Task: estimate the RPBE-D3//r2SCAN+rVV10 result for CO2 adsorbed on α-cristobalite SiO2(101) with 4.9 Si-CH3 per nm² (coverage 0.61 per nm², intact) (remark: not checked against measurements; at best metastable, as a reacted form is lower in r2SCAN+rVV10).
Answer: E<sub>ad</sub> (negative values indicate attraction to the surface) -0.23 eV